Calculated properties

[DFT-LDA] Ge4 Ti2 Y1 in Immm, #71: density of states within about 0.2 eV of the Fermi level = 0.559 states/eV per atom
[WC] TiAl3-type TaPd3, [100] axis strained uniaxially by +0.8%: density of states within about 0.2 eV of the Fermi level = 0.371 states/eV per atom, mean Fermi velocity = 5.217 10⁵ m/s
[DFT (PBEsol)] Au1 In6 Ni2 Pd1 in Pm, #6: density of states within about 0.2 eV of the Fermi level = 0.257 states/eV per atom
[optB88-vdW] B3 Ga1 N1 P3 in Pm, #6: density of states within about 0.2 eV of the Fermi level = 0.068 states/eV per atom
[r2SCAN+rVV10] ε-dititanium nitride in P42/mnm, #136, (110) plane strained biaxially by +2.4%, remaining dimensions unchanged: density of states within about 0.2 eV of the Fermi level = 0.486 states/eV per atom
[rMGGAC] Co2 Nb1 Si1 in Fm-3m, #225: density of states within about 0.2 eV of the Fermi level = 0.325 states/eV per atom, mean Fermi velocity = 4.523 10⁵ m/s, spin polarisation near the Fermi level = 84.63 %, largest spin moment on one atom = 1.465 μB
[HSE12+SOC] Ge4 Pt2 Ta3 Zr1 in Cm, #8, [001] axis strained uniaxially by +1%: density of states within about 0.2 eV of the Fermi level = 0.262 states/eV per atom
[r2SCAN meta-GGA] F6 Ni1 Os1 in R-3, #148: density of states within about 0.2 eV of the Fermi level = 0.612 states/eV per atom, spin polarisation near the Fermi level = -100 %, largest spin moment on one atom = 1.738 μB